compound & space group & case & theory & remark & result \\
\hline
GeCO$_4$ & I$\bar{4}$ & - & optB88-vdW & doubtful: it includes the strain energy of another functional's geometry & E$_f$ -1.29 eV atom⁻¹ \\
Si$_6$H$_{22}$N$_2$O$_6$P$_2$ & P2$_1$/c & - & rVV10 & - & volume per atom 12.1 Å³ per atom \\
Ti$_2$PSn & P6$_3$/mmc & - & MS2 & - & DOS within ~0.2 eV of E$_F$ 0.808 states/eV per atom \\
Cs2AgCuTe2 & P-6m2 & - & PBEsol+D3(BJ)+SOC & doubtful: the gap is so narrow that the bands may be inverted & conduction-band effective mass 0.06 m0 \\
magnesium orthogermanate (Mg$_2$GeO$_4$) & I$\bar{4}$2d & - & r2SCAN & - & wavenumber of the lowest-lying optical phonon at the Brillouin zone centre (negative if imaginary) 113.8 cm⁻¹ \\
YBaAs & I4/mmm & - & PET-MAD-S 1.6 (machine-learned potential) & - & volume per atom 31.3 Å³ per atom \\
InGaB2N4 & P1 & - & HSE06 & - & theoretical E$_g$ 3.18 eV \\
HgPb$_3$Te$_4$ & P$\bar{1}$ & chemically ordered, P$\bar{1}$ & PET-OMat-S (machine-learned potential) & doubtful: a label or description may not fit the structure that was computed & ΔE relative to the C2/m configuration 0.036 meV per atom \\
Ru$_2$Co$_3$Mo$_3$ & Pmm2 & - & PBEsol & doubtful & DOS within ~0.2 eV of E$_F$ 1.234 states/eV per atom \\
Cd$_3$V & Pm$\bar{3}$m & - & r2SCAN & - & net magnetization 0.76 μ_B/atom \\
LiLaAu2Zn2 & C2/m & - & PBEsol & doubtful: it relaxed to a cell whose proportions differ from the given one's by over 8% & E$_f$ -0.54 eV atom⁻¹ \\
C$_2$H$_8$BrN & C2/m & - & rVV10 & - & volume per atom 9.8 Å³ per atom \\